DFT results

Q: What does r2SCAN give for a suspended (110)-oriented film, 1.05 nm in thickness, of ruthenium monoaluminide (#221) (5 atomic layers, with 7.9 Cl atoms/nm² adsorbed in an ordered layer on the top face) (remark: magnetic here, unlike the bulk, perhaps spuriously)?
A: The vertical distance of chlorine above the slab's uppermost atom is 1.72 Å, the shortest Cl–Al adsorbate–substrate distance is 2.40 Å, the shortest Cl–Ru adsorbate–substrate distance is 2.72 Å and the shortest distance from adsorbed Cl to Cl is 2.98 Å.

Task: estimate the r2SCAN result for a suspended (111)-oriented film, 1.18 nm in thickness, of scandium trialuminide (#221) (5 atomic layers, with 3.5 Cl atoms/nm² adsorbed in an ordered layer on the top face).
Answer: vertical distance of chlorine above the slab's uppermost atom 1.90 Å, shortest Cl–Al adsorbate–substrate distance 2.35 Å and shortest Cl–Sc adsorbate–substrate distance 2.55 Å

Task: estimate the r2SCAN result for a free-standing 1.23 nm thick (111) film of CoSi2 (Fm-3m) (12 atomic layers, both faces Si-terminated and cut 0.77 Å above the next Co layer, with 8.2 Cl atoms/nm² adsorbed in an ordered layer on the top face).
Answer: vertical distance of chlorine above the slab's uppermost atom 2.06 Å and shortest Cl–Si adsorbate–substrate distance 2.06 Å

Q: What does r2SCAN give for a free-standing 1.21 nm thick (110) film of NiAl (Pm-3m) (6 atomic layers, with 8.6 Cl atoms/nm² adsorbed in an ordered layer on the top face)?
A: The vertical distance of chlorine above the slab's uppermost atom is 1.73 Å, the shortest Cl–Ni adsorbate–substrate distance is 2.31 Å, the shortest Cl–Al adsorbate–substrate distance is 2.42 Å and the shortest distance from adsorbed Cl to Cl is 2.86 Å.

Q: What does r2SCAN give for a free-standing 1.21 nm thick (110) film of Rh (Fm-3m) (9 atomic layers, with 9.8 Cl atoms/nm² adsorbed in an ordered layer on the top face) (remark: magnetic here, unlike the bulk, perhaps spuriously)?
A: The vertical distance of chlorine above the slab's uppermost atom is 1.50 Å, the shortest Cl–Rh adsorbate–substrate distance is 2.42 Å and the shortest distance from adsorbed Cl to Cl is 2.69 Å.

Task: estimate the r2SCAN result for a suspended (110)-oriented film, 1.05 nm in thickness, of rhodium aluminide (#221) (5 atomic layers, with 8 Cl atoms/nm² adsorbed in an ordered layer on the top face).
Answer: vertical distance of chlorine above the slab's uppermost atom 1.77 Å, shortest Cl–Al adsorbate–substrate distance 2.44 Å, shortest Cl–Rh adsorbate–substrate distance 2.50 Å and shortest distance from adsorbed Cl to Cl 2.98 Å

Task: estimate the r2SCAN result for a free-standing 0.72 nm thick (100) film of Cu (Fm-3m) (4 atomic layers, with 7.8 Cl atoms/nm² adsorbed in an ordered layer on the top face).
Answer: vertical distance of chlorine above the slab's uppermost atom 1.66 Å and shortest Cl–Cu adsorbate–substrate distance 2.44 Å

Task: estimate the r2SCAN result for a suspended (110)-oriented film, 1.12 nm in thickness, of molybdenum (#229) (5 atomic layers, with 7.1 Cl atoms/nm² adsorbed in an ordered layer on the top face).
Answer: vertical distance of chlorine above the slab's uppermost atom 1.87 Å and shortest Cl–Mo adsorbate–substrate distance 2.47 Å